First-principles data

crystal  system  theory  result
aqueous [Zr(C6H4NO2)(OH)(H2O)5]²⁺  dodecahedral, singlet, ligand bound by 1 carboxyl O and 1 ring N; ligand, in any protonation state: picolinate  ωB97M-V/SMD//B3LYP-D4 with no outer waters  IAO-derived charge on the zirconium atom 1.76 e; intrinsic atomic orbital charge on the picolinate ligand -0.39 e; average net charge per water ligand from IAO population analysis 0.20 e; IAO charge on the hydroxide ligand -0.40 e; most positive H atomic charge (IAO) 0.445 e
aqueous [Zr(C2H3O3)(OH)(H2O)5]²⁺  dodecahedral, singlet, ligand bound by 1 alcohol OH and 1 carboxyl O, protonated at coordinated alcohol O; ligand, in any protonation state: glycolate  ωB97M-V/SMD//B3LYP-D4 with no outer waters  IAO-derived charge on the zirconium atom 1.79 e; intrinsic atomic orbital charge on the glycolate ligand -0.41 e; IAO charge on the hydroxide ligand -0.40 e; average net charge per water ligand from IAO population analysis 0.20 e; most positive H atomic charge (IAO) 0.448 e